DFT results

- HfVMo2N2 (Amm2, No. 38): DFT (PBEsol) E_f -0.8 eV/atom
- Mn2Hg5Ga (Pbam, No. 55): DFT (PBEsol) (remark: not the ground state) E_f 0.2 eV/atom
- RuSi2 (P4/mmm, No. 123): DFT (PBEsol) E_f -0.5 eV/atom; vs experiment: RuSi2 (phase not stated): formation enthalpy = -16 kcal/mol (298 K)
- Cu2CdSiSe4 (Pmn2_1, No. 31): DFT-LDA (remark: doubtful: it includes the strain energy of another functional's geometry) E_f -0.3 eV/atom